Computed values

| Compound | Symmetry | Method | DOS at the Fermi level [per eV per atom] |
|---|---|---|---|
| Zr₅Ga₂Sb₂ | #64 | r²SCAN | 0.70 |
| Ba₃Sr₂InAl₅ | #187 | r²SCAN | 0.60 |
| PuSi | #62 | r²SCAN | 0.40 |
| ordered Na₂ZnGe₀.₅Si₀.₅ | #38 | r²SCAN | 0.058 |